Compound & Space group & Theory & Result \\
\hline
InMnCuTe$_{3}$ & Cm & r2SCAN+rVV10 & magnitude of the Mn spin magnetic moment with spin-orbit coupling 4.30 Bohr magnetons \\
Co$_{2}$Ni$_{3}$Li$_{5}$O$_{10}$ & P$\bar{1}$ & r2SCAN+U & electron density-of-states effective mass 6.4 m0; conduction band effective density of states N$_{c}$ at 300 K 4.1e+20 per cm³; energy offset of the next same-spin conduction band 0.65 eV; valence-band hole effective mass 6.5 m0; hole DOS mass m$_{dh}$ 11 m0; effective density of states for holes at T = 300 K 9.5e+20 per cm³ \\
Au$_{2}$CuMn & P4/mmm & DFT-r2SCAN & electronic density of states N(E$_{F}$) with SO coupling 0.31 per eV per atom \\
IrMg$_{2}$Li & Fm$\bar{3}$m & DFT-r2SCAN & unscreened free-electron (Drude) plasma energy 5.73 eV; ħω of the lowest plasmon 5.84 eV; localised surface plasmon Q factor (−ε$_{1}$/ε$_{2}$) for 633 nm light 0.63; solar absorptance α$_{s}$ (opaque) 33 %; VLT (10 nm film) 27 %; average interband ε₂ between 800 and 2500 nm 30 \\
Cu$_{3}$NiO$_{6}$H$_{6}$Br$_{2}$ & R$\bar{3}$m & DFT-HSE06 & calculated min. direct gap 3.42 eV \\
Ba2CuGa2 & C2/m & DFT-r2SCAN & real part of the dielectric constant at a wavelength of 633 nm 1.1; ε″(633 nm) 13 \\
InCsCl$_{2}$ & C2/m & r2SCAN+rVV10 & formation enthalpy -1.64 eV per atom \\
Pt$_{5}$BaGe$_{2}$ & Immm & DFT-r2SCAN & unscreened free-electron (Drude) plasma energy 3.86 eV; minimum Drude plasma frequency over polarization directions 2.94 eV; ħω of the lowest plasmon 13.73 eV; localised surface plasmon Q factor (−ε$_{1}$/ε$_{2}$) for 633 nm light 0.06; solar absorptance α$_{s}$ (opaque) 42 %; VLT (10 nm film) 24 % \\
Ga$_{6}$V$_{6}$Zr & Immm & DFT-r2SCAN & Zr 4d electron count per atom (filled states) 3.1; occupied Zr 4d band centre relative to E$_{F}$ -1.85 eV; V 3d electron count per atom (filled states) 3.9; occupied V 3d band centre relative to E$_{F}$ -1.46 eV; Ga 4s electron count per atom (filled states) 1.2; occupied Ga 4s band centre relative to E$_{F}$ -6.36 eV \\
C10H8CdCl2N2 & C2/c & r2SCAN+rVV10 & hole effective mass at 4° from the normal to the bc plane 1.2 m0; valence-band hole effective mass at an angle of 4° to c 7.3 m0; m$_{h}$* (∥ b) 7.7 m0 \\
YPdAl4 & Cmcm & DFT-r2SCAN & volume per atom 18.2 A^3/atom \\
C$_{34}$H$_{30}$N$_{4}$O$_{2}$ & P$\bar{1}$ & r2SCAN+rVV10 shifted to the HSE06 gap & n(589 nm) at 28° from the b axis 1.75; 589 nm refractive index for polarization 25° off the c-axis 1.88; principal refractive index at 589 nm (30° from a) 1.91 \\